At the DFT-r2SCAN level, ordered Cs0.5Rb0.5AgCdSe2 in P-4m2 (superlattice with a 1 + 1 repeat) shows an average volume per atom of 28.5 A^3/atom.

According to SCAN, W3Sn in Pm-3n has an average volume per atom of 16.3 A^3/atom.

According to DFT-HSE06, CaMgN3Ta in C2 has an average volume per atom of 13.9 A^3/atom.

According to DFT-PBEsol, Ge2AsP in Amm2 (1 + 1 superlattice) has an average volume per atom of 18.7 A^3/atom.